Simulation summary

InGaZnO₄ (amorphous, low density, 5.53 g/cm³), O atom (bonded to 2 Ga and 1 Zn at 1.83 to 2.06 Å), non-defective cell, melt-quench realization 8 by HSE06 on r²SCAN geometries (remark: such values missed their lab check; a learned potential made the glass) → quadrupole coupling C_Q of ¹⁷O 5.06 MHz